Calculated properties

| crystal | case | theory | remark | result |
|---|---|---|---|---|
| bare TiN(100) surface | reaction MoCl5 → MoCl4* + Cl* at a full inhibitor layer of octylphosphonic acid (bound by OctPO3H2 → PC8H18O3* + ½ H2; 5.0 per nm²), 1.78 nm² slab cell, gas phase at 10 Pa | transition-state theory on optB88-vdW//r²SCAN+rVV10 | not checked against measurements; a product has no bond to the surface, and might desorb; an unconfirmed saddle; with estimated vibrations | log10 of the rate constant of the reverse reaction in s⁻¹ at 400 °C -0.6 |
| non-crystalline HfO2 with an areal fluorine density of 6.7 atoms nm⁻² | reaction [C2H6N]* + MoCl5 → Cl* + [C2H6N]MoCl4 at a full inhibitor layer of (dimethylamino)trimethylsilane (bound by SiMe3(NMe2) + F* → C2H6N* + SiC3H9F; 2.5 per nm²), A = 1.19 nm² per cell | HSE06-D3(BJ)//r²SCAN+rVV10 | not checked against measurements; one patch of a glass that a learned potential made; other bonds change too; the slab has a lower form | ΔE, separated reactants → separated products -1.01 eV |
| W(110) (clean surface) | reaction HfCl4 → HfCl3* + Cl* at a full inhibitor layer of acetone (bound by acetone → C3H5O* + ½ H2; 4.7 per nm²), 1.48 nm² slab cell, gas phase at 10 Pa | transition-state theory on rev-vdW-DF2//r²SCAN+rVV10 | not checked against measurements; from a constrained structure, not a true saddle; the top may be a constrained point on the way into the layer; with estimated vibrations | log10[k(250 °C)/s⁻¹] for the adsorbed precursor state reacting 8.4 |
| amorphous SiO2 surface bearing 4.1 OH groups per nm² | reaction O-H* + SiH2I2 → O-SiHI2* + H2 at a full inhibitor layer of (dimethylamino)trimethylsilane (bound by SiMe3(NMe2) + H* → SiC3H9* + C2H7N; 2.8 per nm²), less one molecule per cell,, A = 1.45 nm² per cell | r²SCAN+rVV10 | an unconfirmed saddle; one patch of a glass that a learned potential made; the slab has a lower form | transition-state H–H distance between the reacting atoms 1.66 Å; d(Si–O) of the reacting pair at the TS 1.81 Å; transition-state O···H separation, minimum of 3 reacting pairs 0.98 Å; maximum reacting O-H separation at the transition state among 3 3.04 Å; d(Si–H) of the reacting pair at the TS 1.52 Å |